Simulation summary

According to r2SCAN+SOC, Hf$_{4}$NbS$_{8}$Te$_{2}$ (P3m1, #156) ([11$\bar{2}$0] axis strained uniaxially by +2%) has a density of states N(E) averaged over approximately E$_{F}$ ± 0.4 eV of 0.292 states/eV per atom.

At the PET-OMat-S (machine-learned potential) level, Ba$_{3}$CoV$_{2}$O$_{9}$ (P$\bar{3}$m1, #164) shows a minimum optical phonon frequency ω$_{min}$ at the Γ point (imaginary modes negative) of -261.6 cm⁻¹.